Calculated properties

When a short-circuited Ru(0001)/Hf0.5Zr0.5O2(001)/Ru(0001) capacitor with a polar Pca2_1 film (8 cation planes thick, ordered alloy, hcp Ru strained to fit the film, abrupt single-domain model, polarization counted from cubic fluorite, polarized from bottom to top, with one O moved from the film's outermost layer into the electrode at the bottom interface, one per 79 Å², neutral cell) is calculated with PBEsol on r²SCAN+rVV10 geometries (remark: the same calculation in r2SCAN+rVV10 missed its lab check; the electrode is strained by up to 5.9%), the energy cost of moving the O atom from the film into the electrode is 3.85 eV. We ran r²SCAN+rVV10 on a short-circuited metal-ferroelectric-metal capacitor with (001)-oriented Pca21 HfO2 and IrAl(110) electrodes (8 cation planes thick, CsCl-type IrAl strained to fit the film, abrupt single-domain model, polarization counted from cubic fluorite, polarized from bottom to top, with one O moved from the film's outermost layer into the electrode at the bottom interface, one per 79 Å², neutral cell) (remark: this method missed its lab check) and found that its energy cost of moving the O atom from the film into the electrode is 3.60 eV.